Calculations on BeGeAs$_{2}$ [I-42d, No. 122] with py-sc-fermi, on r2SCAN's energies with HSE06's band edges (remark: perhaps far too low) yield a log₁₀ of the 300 K free-electron density in electrons per cubic centimeter of 0.00. With r²SCAN, we obtain for the PrPt$_{2}$Zn$_{4}$(201) surface [P4$_{2}$/mnm, No. 136] a surface energy σ of 1.27 J/m^2.